Relaxed structures from a DFT study of Al(CH3)3 adsorbed on Mo(110) precovered with 2.3 (Cp) per nm²

They can include metastable forms and reference structures, such as a clean host or a free molecule. Learned potentials proposed many of the starting structures, and made any amorphous part.

A slab (AlC23H29Mo100), relaxed in rev-vdW-DF2 with the first 50 atoms held:
153
Lattice="13.6343 0 0 -4.5448 12.8545 0 0 0 27.5" pbc="T T F"
Mo 0 0 6
Mo 2.727 0 6
Mo 5.454 0 6
Mo 8.181 0 6
Mo 10.907 0 6
Mo -0.909 2.571 6
Mo 1.818 2.571 6
Mo 4.545 2.571 6
Mo 7.272 2.571 6
Mo 9.998 2.571 6
Mo -1.818 5.142 6
Mo 0.909 5.142 6
Mo 3.636 5.142 6
Mo 6.363 5.142 6
Mo 9.089 5.142 6
Mo -2.727 7.713 6
Mo 0 7.713 6
Mo 2.727 7.713 6
Mo 5.454 7.713 6
Mo 8.181 7.713 6
Mo -3.636 10.284 6
Mo -0.909 10.284 6
Mo 1.818 10.284 6
Mo 4.545 10.284 6
Mo 7.272 10.284 6
Mo 0.909 1.286 8.226
Mo 3.636 1.286 8.226
Mo 6.363 1.286 8.226
Mo 9.089 1.286 8.226
Mo 11.816 1.286 8.226
Mo 0 3.856 8.226
Mo 2.727 3.856 8.226
Mo 5.454 3.856 8.226
Mo 8.181 3.856 8.226
Mo 10.907 3.856 8.226
Mo -0.909 6.427 8.226
Mo 1.818 6.427 8.226
Mo 4.545 6.427 8.226
Mo 7.272 6.427 8.226
Mo 9.999 6.427 8.226
Mo -1.818 8.998 8.226
Mo 0.909 8.998 8.226
Mo 3.636 8.998 8.226
Mo 6.363 8.998 8.226
Mo 9.089 8.998 8.226
Mo -2.727 11.569 8.226
Mo 0 11.569 8.226
Mo 2.727 11.569 8.226
Mo 5.454 11.569 8.226
Mo 8.181 11.569 8.226
Mo -0.892 2.579 10.407
Mo 4.529 2.551 10.441
Mo 7.287 2.578 10.42
Mo 3.644 5.148 10.41
Mo 6.361 5.132 10.435
Mo -2.712 7.688 10.442
Mo 8.195 7.725 10.443
Mo -0.905 10.277 10.395
Mo 9.07 12.838 10.414
Mo 5.442 0.004 10.471
Mo 8.192 0.007 10.46
Mo 10.916 0.004 10.471
Mo 1.821 2.56 10.471
Mo 9.98 2.583 10.479
Mo 9.078 5.147 10.452
Mo 11.823 5.119 10.45
Mo 0.905 5.163 10.476
Mo 0.006 7.717 10.489
Mo 2.734 7.689 10.468
Mo 5.466 7.72 10.473
Mo 1.81 10.26 10.467
Mo 4.509 10.286 10.454
Mo 7.249 10.293 10.475
Mo 9.982 10.289 10.477
Mo -1.829 12.851 10.468
Mo 6.353 1.296 12.543
Mo 11.801 1.318 12.546
Mo 2.747 3.847 12.543
Mo 0.941 1.278 12.594
Mo 10.916 3.822 12.566
Mo 5.518 3.918 12.569
Mo 1.862 6.384 12.616
Mo 10.08 6.484 12.608
Mo 0.94 8.947 12.601
Mo 3.651 9.026 12.62
Mo 6.396 9.003 12.598
Mo 9.093 8.998 12.577
Mo -1.799 9.061 12.634
Mo 5.385 11.505 12.645
Mo -2.727 11.599 12.557
Mo -0.039 11.606 12.579
Mo 9.086 1.26 12.659
Mo 8.17 3.892 12.676
Mo 4.58 6.379 12.672
Mo 7.332 6.48 12.68
Mo 8.19 11.593 12.748
Mo -0.005 3.811 12.777
Mo -0.909 6.375 12.762
Mo 2.619 11.593 12.784
Mo 3.634 1.3 12.923
C 5.135 9.77 14.332
C 10.587 8.081 14.548
C 5.436 0.999 14.638
C 2.746 2.908 14.648
C 6.624 4.182 14.616
C 5.378 5.038 14.618
C 11.172 6.674 14.64
H 9.027 10.956 14.629
C 6.868 0.511 14.653
C 1.87 1.698 14.68
C 0.461 2.205 14.709
C 1.827 4.107 14.661
C 7.768 5.115 14.727
C 5.836 6.438 14.727
C -0.716 8.263 14.718
H 4.146 9.344 14.694
H 5.082 10.865 14.66
C 0.96 11.457 14.685
C 0.025 12.637 14.664
Al 6.595 12.79 14.72
C -1.947 9.025 14.8
C 0.458 3.647 14.903
C 7.275 6.467 14.905
C -1 6.828 14.861
C 2.333 11.918 14.906
H 9.613 8.309 15.009
H 5.913 9.326 14.991
H 7.637 1.13 15.133
H 2.169 5.037 15.133
H 0.249 8.652 15.072
H -0.322 1.608 15.178
H 6.622 3.282 15.237
H 4.537 4.713 15.235
H 8.724 4.81 15.162
H 10.664 5.899 15.227
H 5.202 7.216 15.16
H 0.634 10.545 15.186
C 8.227 11.523 15.191
H 5.213 1.827 15.32
H 3.607 2.961 15.323
H -2.059 9.966 15.343
H 2.093 0.883 15.378
H 7.811 7.254 15.431
H -0.807 12.582 15.377
H -0.235 4.142 15.587
H -0.455 6.221 15.588
H 3.002 11.451 15.633
H 7.728 10.76 15.812
H 8.792 12.203 15.853
C 10.494 0.407 16.538
H 9.641 1.101 16.501
H 11.294 0.895 17.119
H 5.636 12.366 17.102

A slab (AlC23H29Mo100), relaxed in rev-vdW-DF2 with the first 50 atoms held:
153
Lattice="13.6343 0 0 -4.5448 12.8545 0 0 0 27.5" pbc="T T F"
Mo 0 0 6
Mo 2.727 0 6
Mo 5.454 0 6
Mo 8.181 0 6
Mo 10.907 0 6
Mo -0.909 2.571 6
Mo 1.818 2.571 6
Mo 4.545 2.571 6
Mo 7.272 2.571 6
Mo 9.998 2.571 6
Mo -1.818 5.142 6
Mo 0.909 5.142 6
Mo 3.636 5.142 6
Mo 6.363 5.142 6
Mo 9.089 5.142 6
Mo -2.727 7.713 6
Mo 0 7.713 6
Mo 2.727 7.713 6
Mo 5.454 7.713 6
Mo 8.181 7.713 6
Mo -3.636 10.284 6
Mo -0.909 10.284 6
Mo 1.818 10.284 6
Mo 4.545 10.284 6
Mo 7.272 10.284 6
Mo 0.909 1.286 8.226
Mo 3.636 1.286 8.226
Mo 6.363 1.286 8.226
Mo 9.089 1.286 8.226
Mo 11.816 1.286 8.226
Mo 0 3.856 8.226
Mo 2.727 3.856 8.226
Mo 5.454 3.856 8.226
Mo 8.181 3.856 8.226
Mo 10.907 3.856 8.226
Mo -0.909 6.427 8.226
Mo 1.818 6.427 8.226
Mo 4.545 6.427 8.226
Mo 7.272 6.427 8.226
Mo 9.999 6.427 8.226
Mo -1.818 8.998 8.226
Mo 0.909 8.998 8.226
Mo 3.636 8.998 8.226
Mo 6.363 8.998 8.226
Mo 9.089 8.998 8.226
Mo -2.727 11.569 8.226
Mo 0 11.569 8.226
Mo 2.727 11.569 8.226
Mo 5.454 11.569 8.226
Mo 8.181 11.569 8.226
Mo 1.806 2.578 10.436
Mo 7.26 2.563 10.44
Mo 12.706 2.55 10.406
Mo 9.095 5.141 10.428
Mo 11.81 5.129 10.441
Mo 0.91 5.152 10.444
Mo -2.71 7.689 10.439
Mo 2.734 7.728 10.444
Mo 5.446 7.72 10.421
Mo -0.92 10.265 10.438
Mo 4.556 10.275 10.42
Mo 7.267 10.303 10.443
Mo 0.901 12.849 10.403
Mo 3.633 12.845 10.444
Mo 0.002 0.001 10.488
Mo 2.738 0.001 10.459
Mo 4.516 2.585 10.466
Mo 9.991 2.569 10.506
Mo 3.634 5.137 10.478
Mo 6.359 5.146 10.486
Mo 0.01 7.712 10.46
Mo 8.171 7.732 10.46
Mo 1.816 10.289 10.476
Mo 9.98 10.284 10.466
Mo 6.366 12.849 10.494
Mo 3.577 1.36 12.547
Mo -0.001 3.843 12.509
Mo 9.092 8.974 12.537
Mo 2.793 11.572 12.543
Mo 0.953 1.295 12.569
Mo 6.367 1.316 12.554
Mo 10.905 3.896 12.571
Mo 1.797 6.421 12.583
Mo 7.33 6.42 12.561
Mo 10.008 6.444 12.566
Mo -1.792 9.04 12.63
Mo 3.654 9.032 12.645
Mo 5.428 11.588 12.573
Mo 9.028 1.27 12.722
Mo 11.849 1.305 12.692
Mo 5.421 3.817 12.696
Mo 2.681 3.902 12.734
Mo 8.185 3.895 12.73
Mo -0.942 6.387 12.727
Mo 4.574 6.474 12.694
Mo 0.864 9.037 12.679
Mo 6.352 8.997 12.669
Mo -2.679 11.554 12.664
Mo 0.042 11.642 12.662
Mo 8.186 11.53 12.758
H 9.024 10.666 14.542
C 7.405 1.476 14.625
H 12.735 2.169 14.566
C 6.167 2.336 14.613
C 0.792 4.098 14.626
C -0.583 4.675 14.646
C 1.733 5.254 14.641
C 6.226 7.165 14.614
C -0.658 9.396 14.639
C -1.895 10.261 14.633
C 6.637 3.738 14.742
C 0.902 6.486 14.735
C 0.5 10.323 14.719
C -1.414 11.664 14.711
C 8.556 2.395 14.775
C 4.842 6.717 14.837
C 4.042 7.942 14.769
C 6.317 8.617 14.818
C 4.944 9.099 14.767
C -0.505 6.111 14.868
H 7.086 6.529 14.903
C 0.022 11.677 14.891
Al 6.693 12.551 14.879
C 8.069 3.748 14.951
H -1.417 4.119 15.084
H 1.466 10.028 15.14
H -2.024 12.477 15.116
H 7.387 0.547 15.203
C 12.057 1.551 15.196
H 5.303 2.011 15.204
H 9.489 2.084 15.246
H 1.003 3.219 15.243
H 6.012 4.512 15.193
H 3.058 7.995 15.232
H 4.648 10.063 15.176
C 8.432 11.399 15.163
H 2.639 5.203 15.254
H 1.273 7.361 15.271
H -0.669 8.527 15.299
H -2.722 9.952 15.28
H 7.103 9.085 15.409
H 0.578 12.474 15.38
H 8.614 4.529 15.48
H 4.571 5.886 15.492
H -1.21 6.626 15.524
H 9.174 12.054 15.643
H 11.359 2.236 15.699
H 7.984 10.752 15.937
H 12.742 1.152 15.966
H 4.54 12.578 16.413
C 5.575 12.215 16.501
H 5.53 11.15 16.776
H 6.035 12.746 17.354

A slab (AlC23H29Mo100), relaxed in rev-vdW-DF2 with the first 50 atoms held:
153
Lattice="13.6343 0 0 -4.5448 12.8545 0 0 0 27.5" pbc="T T F"
Mo 0 0 6
Mo 2.727 0 6
Mo 5.454 0 6
Mo 8.181 0 6
Mo 10.907 0 6
Mo -0.909 2.571 6
Mo 1.818 2.571 6
Mo 4.545 2.571 6
Mo 7.272 2.571 6
Mo 9.998 2.571 6
Mo -1.818 5.142 6
Mo 0.909 5.142 6
Mo 3.636 5.142 6
Mo 6.363 5.142 6
Mo 9.089 5.142 6
Mo -2.727 7.713 6
Mo 0 7.713 6
Mo 2.727 7.713 6
Mo 5.454 7.713 6
Mo 8.181 7.713 6
Mo -3.636 10.284 6
Mo -0.909 10.284 6
Mo 1.818 10.284 6
Mo 4.545 10.284 6
Mo 7.272 10.284 6
Mo 0.909 1.286 8.226
Mo 3.636 1.286 8.226
Mo 6.363 1.286 8.226
Mo 9.089 1.286 8.226
Mo 11.816 1.286 8.226
Mo 0 3.856 8.226
Mo 2.727 3.856 8.226
Mo 5.454 3.856 8.226
Mo 8.181 3.856 8.226
Mo 10.907 3.856 8.226
Mo -0.909 6.427 8.226
Mo 1.818 6.427 8.226
Mo 4.545 6.427 8.226
Mo 7.272 6.427 8.226
Mo 9.999 6.427 8.226
Mo -1.818 8.998 8.226
Mo 0.909 8.998 8.226
Mo 3.636 8.998 8.226
Mo 6.363 8.998 8.226
Mo 9.089 8.998 8.226
Mo -2.727 11.569 8.226
Mo 0 11.569 8.226
Mo 2.727 11.569 8.226
Mo 5.454 11.569 8.226
Mo 8.181 11.569 8.226
Mo -0.894 2.559 10.431
Mo 7.297 2.581 10.417
Mo 3.64 5.145 10.392
Mo 5.476 7.726 10.439
Mo 8.181 7.735 10.441
Mo 10.912 7.682 10.438
Mo -0.91 10.274 10.395
Mo 9.078 12.839 10.421
Mo 2.727 0.001 10.464
Mo 5.452 0.006 10.477
Mo 1.826 2.558 10.473
Mo 4.553 2.567 10.466
Mo 10.002 2.56 10.461
Mo 6.352 5.141 10.464
Mo 11.817 5.118 10.458
Mo 0.9 5.165 10.479
Mo 9.068 5.151 10.454
Mo 0.003 7.714 10.472
Mo 2.743 7.712 10.474
Mo 1.804 10.269 10.464
Mo 4.518 10.293 10.498
Mo 7.252 10.311 10.466
Mo 9.992 10.28 10.459
Mo 3.651 12.848 10.487
Mo 6.375 12.842 10.49
Mo 2.765 3.879 12.532
Mo -2.718 11.589 12.541
Mo 0.98 1.281 12.611
Mo 6.372 1.315 12.581
Mo 9.085 1.266 12.617
Mo 11.812 1.325 12.568
Mo 10.921 3.828 12.566
Mo 5.52 3.869 12.564
Mo 8.239 3.856 12.561
Mo 1.807 6.392 12.618
Mo 4.525 6.401 12.632
Mo 10.042 6.478 12.649
Mo 0.919 8.929 12.6
Mo 6.349 8.919 12.618
Mo -1.792 9.047 12.61
Mo 3.616 8.996 12.618
Mo 9.108 8.95 12.56
Mo -0.042 11.613 12.577
Mo 8.219 11.565 12.682
Mo 0.003 3.802 12.784
Mo -0.924 6.382 12.774
Mo 7.327 6.421 12.758
Mo 2.651 11.522 12.803
Mo 5.462 11.528 12.768
Mo 3.648 1.281 12.918
C 5.04 7.908 14.526
H 9.258 10.902 14.46
C 1.774 4.219 14.631
C 6.56 7.842 14.649
C 10.489 7.947 14.59
C 6.845 0.481 14.696
C 5.432 1.008 14.665
C 2.011 1.822 14.67
C 0.557 2.221 14.681
C 2.783 3.105 14.653
C 5.679 5.653 14.717
C 11.142 6.578 14.674
C -0.801 8.22 14.691
H 4.636 10.748 14.664
C 0.891 11.462 14.676
C -0.014 12.667 14.657
C 4.532 6.545 14.777
C -2.063 8.945 14.765
C 0.441 3.661 14.895
C 6.92 6.424 14.88
C -1.037 6.778 14.877
C 2.263 11.888 14.92
Al 6.881 12.582 14.876
H 4.485 8.728 15.012
H 5.623 4.613 15.07
H 2.028 5.19 15.076
H 9.553 8.123 15.14
H 0.146 8.648 15.05
H 7.627 1.079 15.178
H -0.162 1.57 15.175
H 10.655 5.761 15.217
H 7.109 8.603 15.215
H 0.534 10.558 15.172
C 8.633 11.521 15.177
H 5.214 1.842 15.341
H 3.648 3.226 15.315
H -2.197 9.861 15.345
C 5.421 11.241 15.289
H 2.265 1.06 15.418
H 3.647 6.351 15.384
H -0.851 12.613 15.362
H -0.258 4.093 15.615
H 7.708 6.119 15.572
H -0.461 6.2 15.603
H -4.289 12.221 15.644
H 2.895 11.387 15.653
H 11.512 2.259 15.75
H 5.947 10.425 15.808
H 8.32 10.774 15.929
H 4.844 11.822 16.026
C 11.232 1.27 16.141
H 10.162 1.329 16.405
H 11.8 1.098 17.073

A slab (AlC23H29Mo100), relaxed in rev-vdW-DF2 with the first 50 atoms held:
153
Lattice="13.6343 0 0 -4.5448 12.8545 0 0 0 27.5" pbc="T T F"
Mo 0 0 6
Mo 2.727 0 6
Mo 5.454 0 6
Mo 8.181 0 6
Mo 10.907 0 6
Mo -0.909 2.571 6
Mo 1.818 2.571 6
Mo 4.545 2.571 6
Mo 7.272 2.571 6
Mo 9.998 2.571 6
Mo -1.818 5.142 6
Mo 0.909 5.142 6
Mo 3.636 5.142 6
Mo 6.363 5.142 6
Mo 9.089 5.142 6
Mo -2.727 7.713 6
Mo 0 7.713 6
Mo 2.727 7.713 6
Mo 5.454 7.713 6
Mo 8.181 7.713 6
Mo -3.636 10.284 6
Mo -0.909 10.284 6
Mo 1.818 10.284 6
Mo 4.545 10.284 6
Mo 7.272 10.284 6
Mo 0.909 1.286 8.226
Mo 3.636 1.286 8.226
Mo 6.363 1.286 8.226
Mo 9.089 1.286 8.226
Mo 11.816 1.286 8.226
Mo 0 3.856 8.226
Mo 2.727 3.856 8.226
Mo 5.454 3.856 8.226
Mo 8.181 3.856 8.226
Mo 10.907 3.856 8.226
Mo -0.909 6.427 8.226
Mo 1.818 6.427 8.226
Mo 4.545 6.427 8.226
Mo 7.272 6.427 8.226
Mo 9.999 6.427 8.226
Mo -1.818 8.998 8.226
Mo 0.909 8.998 8.226
Mo 3.636 8.998 8.226
Mo 6.363 8.998 8.226
Mo 9.089 8.998 8.226
Mo -2.727 11.569 8.226
Mo 0 11.569 8.226
Mo 2.727 11.569 8.226
Mo 5.454 11.569 8.226
Mo 8.181 11.569 8.226
Mo -0.912 2.599 10.436
Mo 4.554 2.579 10.447
Mo 7.259 2.564 10.424
Mo 0.924 5.116 10.435
Mo 3.633 5.135 10.444
Mo 9.084 5.122 10.444
Mo 6.358 5.156 10.434
Mo 2.731 7.696 10.446
Mo 8.2 7.695 10.439
Mo 10.899 7.728 10.434
Mo 4.539 10.285 10.426
Mo 7.263 10.268 10.445
Mo 6.358 12.84 10.448
Mo -1.823 12.852 10.442
Mo 5.431 0.001 10.467
Mo 8.156 0.01 10.469
Mo 13.627 0.014 10.481
Mo 1.83 2.548 10.478
Mo 9.996 2.554 10.45
Mo 11.807 5.161 10.464
Mo 0.011 7.704 10.478
Mo 5.467 7.714 10.474
Mo -0.894 10.277 10.479
Mo 1.845 10.271 10.463
Mo 9.987 10.301 10.464
Mo 0.014 3.895 12.535
Mo 6.451 8.996 12.533
Mo 0.857 1.24 12.596
Mo 9.054 1.269 12.598
Mo 5.413 3.83 12.581
Mo 8.22 3.882 12.58
Mo -0.877 6.449 12.567
Mo 1.871 6.45 12.64
Mo 9.128 9.067 12.598
Mo -2.737 11.525 12.595
Mo 0.021 11.534 12.577
Mo 2.709 11.581 12.557
Mo 5.479 11.632 12.601
Mo 3.6 1.242 12.694
Mo 6.351 1.317 12.698
Mo 11.799 1.388 12.663
Mo 2.744 3.813 12.664
Mo 10.879 3.889 12.69
Mo 4.535 6.441 12.652
Mo 7.315 6.398 12.668
Mo 10.03 6.461 12.665
Mo -1.766 8.999 12.673
Mo 3.701 9.06 12.674
Mo 0.939 8.934 12.774
Mo 8.114 11.563 12.759
C -2.998 9.816 14.449
C 10.522 0.383 14.538
H 9.515 9.506 14.514
C 5.597 2.648 14.62
C 4.403 3.563 14.643
C 9.286 4.125 14.644
C 8.065 5.013 14.62
C 3.075 6.717 14.616
H -3.045 10.95 14.598
C 6.587 11.841 14.63
C 12.857 0.605 14.725
C 5.068 1.272 14.737
C 10.451 5.032 14.748
C 8.563 6.401 14.723
C 1.869 7.632 14.658
C 4.263 7.599 14.71
C 11.607 1.345 14.816
C 3.214 2.687 14.75
C 2.406 9.019 14.764
C 3.636 1.319 14.933
C 9.99 6.393 14.908
C 3.842 8.967 14.905
C 8.042 12.014 14.862
H 9.537 0.575 15
H 0.165 1.034 15.101
H 7.956 7.224 15.117
H 5.22 7.258 15.119
Al -0.754 9.175 15.135
H 5.665 0.461 15.16
H 6.468 2.924 15.222
H 2.256 3.033 15.154
H 7.201 4.721 15.225
H 11.413 4.727 15.174
H 1.86 9.841 15.23
H 6.088 11.054 15.207
H 9.251 3.217 15.256
H 4.462 4.458 15.268
H 3.03 5.83 15.254
H 1.078 7.312 15.34
H 3.053 0.544 15.425
H 11.479 2.248 15.414
H 10.562 7.182 15.383
H 4.432 9.732 15.406
H -2.79 9.529 15.513
H 0.071 11.663 15.533
H 8.577 11.406 15.597
H -0.961 6.689 16.139
C -0.329 10.844 16.15
C -0.946 7.726 16.513
H -1.221 11.235 16.672
H 0.42 10.63 16.932
H -1.85 7.862 17.133
H -0.094 7.812 17.211

A slab (AlC23H29Mo100), relaxed in rev-vdW-DF2 with the first 50 atoms held:
153
Lattice="13.6343 0 0 -4.5448 12.8545 0 0 0 27.5" pbc="T T F"
Mo 0 0 6
Mo 2.727 0 6
Mo 5.454 0 6
Mo 8.181 0 6
Mo 10.907 0 6
Mo -0.909 2.571 6
Mo 1.818 2.571 6
Mo 4.545 2.571 6
Mo 7.272 2.571 6
Mo 9.998 2.571 6
Mo -1.818 5.142 6
Mo 0.909 5.142 6
Mo 3.636 5.142 6
Mo 6.363 5.142 6
Mo 9.089 5.142 6
Mo -2.727 7.713 6
Mo 0 7.713 6
Mo 2.727 7.713 6
Mo 5.454 7.713 6
Mo 8.181 7.713 6
Mo -3.636 10.284 6
Mo -0.909 10.284 6
Mo 1.818 10.284 6
Mo 4.545 10.284 6
Mo 7.272 10.284 6
Mo 0.909 1.286 8.226
Mo 3.636 1.286 8.226
Mo 6.363 1.286 8.226
Mo 9.089 1.286 8.226
Mo 11.816 1.286 8.226
Mo 0 3.856 8.226
Mo 2.727 3.856 8.226
Mo 5.454 3.856 8.226
Mo 8.181 3.856 8.226
Mo 10.907 3.856 8.226
Mo -0.909 6.427 8.226
Mo 1.818 6.427 8.226
Mo 4.545 6.427 8.226
Mo 7.272 6.427 8.226
Mo 9.999 6.427 8.226
Mo -1.818 8.998 8.226
Mo 0.909 8.998 8.226
Mo 3.636 8.998 8.226
Mo 6.363 8.998 8.226
Mo 9.089 8.998 8.226
Mo -2.727 11.569 8.226
Mo 0 11.569 8.226
Mo 2.727 11.569 8.226
Mo 5.454 11.569 8.226
Mo 8.181 11.569 8.226
Mo 2.742 0.01 10.449
Mo 10.912 0.009 10.428
Mo 4.532 2.599 10.439
Mo 7.263 2.561 10.445
Mo 0.895 5.123 10.439
Mo 9.095 5.163 10.445
Mo -2.696 7.71 10.438
Mo 2.72 7.702 10.408
Mo 4.531 10.266 10.447
Mo 9.991 10.272 10.444
Mo 5.472 0.006 10.464
Mo 1.81 2.573 10.461
Mo 9.979 2.581 10.477
Mo 12.715 2.555 10.453
Mo -1.815 5.135 10.46
Mo 6.384 5.127 10.456
Mo 3.627 5.16 10.462
Mo 0.02 7.71 10.46
Mo 5.469 7.697 10.463
Mo 8.179 7.73 10.465
Mo -0.93 10.299 10.453
Mo 1.798 10.293 10.46
Mo 7.249 10.296 10.476
Mo -4.53 12.84 10.474
Mo 3.656 12.84 10.475
Mo 9.089 1.274 12.546
Mo 5.42 3.853 12.547
Mo 4.601 6.41 12.536
Mo -1.809 8.954 12.543
Mo 0.877 9.042 12.532
Mo 8.159 11.563 12.541
Mo 3.611 1.278 12.623
Mo 6.378 1.286 12.55
Mo 11.812 1.283 12.554
Mo 0.015 3.874 12.631
Mo 9.998 6.405 12.615
Mo 3.654 9.026 12.578
Mo 9.074 9.004 12.55
Mo 0.946 1.248 12.681
Mo 8.152 3.833 12.706
Mo 2.687 3.887 12.671
Mo 10.865 3.876 12.676
Mo -0.865 6.396 12.672
Mo 7.313 6.434 12.713
Mo 1.85 6.474 12.663
Mo 6.322 8.983 12.715
Mo -2.743 11.525 12.688
Mo 2.729 11.527 12.711
Mo -0.001 11.614 12.698
Mo 5.473 11.599 12.717
C 3.772 0.114 14.645
C 1.159 4.193 14.639
C -0.073 5.061 14.64
C 4.712 9.232 14.638
C 3.483 10.107 14.637
C 1.376 0.068 14.739
C 2.537 0.98 14.671
C 2.317 5.119 14.724
C 10.088 5.324 14.662
C 8.849 6.176 14.65
C 0.406 6.464 14.729
C -1.239 11.565 14.69
C 9.626 3.918 14.758
C 7.702 5.241 14.755
C 5.872 10.147 14.762
C 3.967 11.503 14.764
C 8.194 3.894 14.944
C 1.84 6.471 14.905
H -3.324 10.669 14.898
C -2.68 11.564 14.949
C 5.401 11.5 14.955
H 3.288 4.816 15.129
H -0.207 7.27 15.144
H -0.615 10.76 15.093
H 0.413 0.373 15.164
H 10.251 3.115 15.164
H 6.734 5.54 15.168
H 8.854 7.093 15.248
H 4.694 8.316 15.238
H 2.621 9.788 15.233
H 6.828 9.835 15.192
H 3.353 12.302 15.191
H 4.616 0.422 15.268
H 2.562 1.864 15.313
H 1.143 3.31 15.285
H -0.9 4.748 15.284
H 10.92 5.658 15.289
H 7.643 3.095 15.436
H 2.401 7.268 15.39
H 5.962 12.28 15.465
H -2.203 8.631 15.788
H 8.439 9.857 16.695
C -1.926 9.03 16.786
H -0.824 9.073 16.829
H 8.336 11.618 16.942
Al -2.808 10.791 17.124
C 8.847 10.7 17.283
H -2.243 8.267 17.519
H -0.758 12.252 17.799
H 2.292 0.351 17.922
C -1.82 12.205 18.092
H 8.526 10.534 18.325
H -1.843 12.032 19.181

A slab (AlC23H29Mo100), relaxed in rev-vdW-DF2 with the first 50 atoms held:
153
Lattice="13.6343 0 0 -4.5448 12.8545 0 0 0 30" pbc="T T F"
Mo 0 0 6
Mo 2.727 0 6
Mo 5.454 0 6
Mo 8.181 0 6
Mo 10.907 0 6
Mo -0.909 2.571 6
Mo 1.818 2.571 6
Mo 4.545 2.571 6
Mo 7.272 2.571 6
Mo 9.998 2.571 6
Mo -1.818 5.142 6
Mo 0.909 5.142 6
Mo 3.636 5.142 6
Mo 6.363 5.142 6
Mo 9.089 5.142 6
Mo -2.727 7.713 6
Mo 0 7.713 6
Mo 2.727 7.713 6
Mo 5.454 7.713 6
Mo 8.181 7.713 6
Mo -3.636 10.284 6
Mo -0.909 10.284 6
Mo 1.818 10.284 6
Mo 4.545 10.284 6
Mo 7.272 10.284 6
Mo 0.909 1.286 8.226
Mo 3.636 1.286 8.226
Mo 6.363 1.286 8.226
Mo 9.089 1.286 8.226
Mo 11.816 1.286 8.226
Mo 0 3.856 8.226
Mo 2.727 3.856 8.226
Mo 5.454 3.856 8.226
Mo 8.181 3.856 8.226
Mo 10.907 3.856 8.226
Mo -0.909 6.427 8.226
Mo 1.818 6.427 8.226
Mo 4.545 6.427 8.226
Mo 7.272 6.427 8.226
Mo 9.999 6.427 8.226
Mo -1.818 8.998 8.226
Mo 0.909 8.998 8.226
Mo 3.636 8.998 8.226
Mo 6.363 8.998 8.226
Mo 9.089 8.998 8.226
Mo -2.727 11.569 8.226
Mo 0 11.569 8.226
Mo 2.727 11.569 8.226
Mo 5.454 11.569 8.226
Mo 8.181 11.569 8.226
Mo 0.913 5.122 10.448
Mo 6.336 5.139 10.443
Mo -1.822 5.166 10.444
Mo 2.739 7.722 10.443
Mo 8.173 7.695 10.442
Mo -3.627 10.295 10.447
Mo -0.895 10.258 10.439
Mo 0.896 12.844 10.441
Mo 6.345 12.845 10.422
Mo 8.156 0.007 10.46
Mo 13.613 0.021 10.467
Mo 10.015 2.548 10.456
Mo -0.913 2.589 10.494
Mo 1.833 2.556 10.472
Mo 4.564 2.56 10.461
Mo 7.281 2.574 10.454
Mo 3.62 5.148 10.459
Mo 9.083 5.123 10.463
Mo 0.017 7.693 10.459
Mo 5.453 7.719 10.46
Mo 10.892 7.731 10.45
Mo 1.826 10.28 10.458
Mo 4.556 10.295 10.45
Mo 7.291 10.276 10.46
Mo -1.826 12.842 10.456
Mo -0.942 6.455 12.524
Mo -1.768 9.009 12.546
Mo 5.491 11.548 12.543
Mo 0.968 1.255 12.604
Mo 9.172 1.345 12.605
Mo -0.013 3.81 12.614
Mo 2.741 3.807 12.558
Mo 5.439 3.884 12.555
Mo 8.182 3.856 12.576
Mo 7.284 6.45 12.616
Mo 3.624 8.98 12.624
Mo -2.731 11.583 12.569
Mo 0.023 11.576 12.616
Mo 2.733 11.623 12.649
Mo 8.175 11.617 12.566
Mo 3.654 1.243 12.72
Mo 6.391 1.311 12.702
Mo 10.919 3.947 12.666
Mo 1.791 6.368 12.692
Mo 4.508 6.45 12.669
Mo 9.966 6.476 12.686
Mo 0.96 8.972 12.675
Mo 6.412 8.989 12.67
Mo 9.122 9.043 12.703
Mo 11.816 1.208 12.772
C 9.675 2.953 14.539
C 10.285 1.557 14.638
C 8.457 6.701 14.645
C 3.727 7.823 14.641
C 2.493 8.69 14.638
C 12.005 3.191 14.725
C 3.248 6.422 14.744
C 7.211 7.544 14.655
C 9.598 7.646 14.749
C 1.336 7.763 14.739
C 1.045 11.854 14.666
C -0.158 12.745 14.665
C 2.23 12.745 14.738
C 4.894 1.28 14.755
C 10.751 3.921 14.821
C 7.667 8.955 14.75
C 6.335 1.259 14.925
C 11.741 1.744 14.861
C 1.817 6.416 14.936
C 9.096 8.989 14.945
H 8.686 3.15 14.985
H -0.684 3.621 15.093
H 3.863 5.611 15.146
H 0.365 8.068 15.14
H 7.036 9.759 15.143
H 3.189 12.411 15.148
H 9.788 0.775 15.225
H 4.298 2.097 15.173
H 10.573 7.36 15.156
H -1.034 12.444 15.244
H 8.458 5.789 15.252
H 6.383 7.211 15.288
H 4.559 8.145 15.274
H 2.514 9.582 15.271
H 1.013 10.953 15.284
H 10.615 4.83 15.408
H 1.258 5.615 15.415
H 9.642 9.798 15.425
H 6.898 2.025 15.456
H 12.304 1.125 15.563
H -3.032 12.636 16.923
H -2.282 11.046 17.122
H -3.981 11.266 17.562
C -2.994 11.756 17.586
H 3.947 1.096 18.838
Al -2.402 12.186 19.416
C 3.301 0.892 19.707
H 2.686 1.798 19.854
H 3.941 0.8 20.597
H -3.274 10.051 20.603
C -2.989 11.066 20.919
H -3.88 11.508 21.397
H -2.227 10.978 21.708
